First-principles data

Compound; Space group; System; Method; Remark; log10 of the chlorine solubility (atoms per host atom) at 100 °C; log10 of the chlorine solubility (atoms per host atom) at 400 °C; log10 of the chlorine solubility (atoms per host atom) at 800 °C
vanadium metal (V); Im-3m, cubic; vacancy-trapped chlorine, equilibrium vacancies, 1 bar HCl + 1 bar H2, compound formation excluded; r2SCAN meta-GGA; "not checked against measurements; run without spin, though r2SCAN would give the crystal moments"; -29.8; -18.1; -12.6
NbAl3; I4/mmm; interstitial Cl, under 1 bar each of HCl and H2, if no compound forms; RPBE on rescaled r²SCAN geometries; not checked against measurements; -86.8; -50.1; -33.0
NbB2; P6/mmm; interstitial Cl, under 1 bar of Cl2, if no compound forms; r2SCAN meta-GGA; "not checked against measurements; the real crystal is probably full of vacancies, unlike this ideal one; the small cell strains the interstitial, raising its energy"; -158.1; -89.9; -58.2
Fe; Im-3m; interstitial Cl, ferromagnetic, under 1 bar of Cl2, if no compound forms; r²SCAN on rescaled RPBE geometries; "not checked against measurements; the small cell strains the interstitial, raising its energy; this functional tends to overestimate metals' moments"; -55.6; -32.8; -22.2
Ni3Si; Pm-3m; interstitial Cl, under 1 bar of Cl2, if no compound forms; RPBE on rescaled r²SCAN geometries; "not checked against measurements; the small cell strains the interstitial, raising its energy"; -87.6; -50.3; -32.9
ZrB2; P6/mmm; interstitial Cl, under 1 bar of Cl2, if no compound forms; PBEsol on rescaled r²SCAN geometries; not checked against measurements; -150.9; -85.9; -55.7
AlTi2C; P6_3/mmc, hexagonal; Cl_i center, at 1 bar Cl2, assuming no compound formation; r2SCAN meta-GGA; not checked against measurements; -15.3; -10.8; -8.7
molybdenum hemicarbide (Mo2C); Pbcn, orthorhombic; Cl_i center, HCl/H2 atmosphere at 1 bar per gas, in the absence of compound formation; RPBE on rescaled r²SCAN geometries; "not checked against measurements; the lowest interstitial has a host atom off its site, which may take a high barrier to reach; in the undisturbed crystal it would dissolve less, bind to vacancies more strongly and perhaps move faster"; -90.2; -52.5; -34.9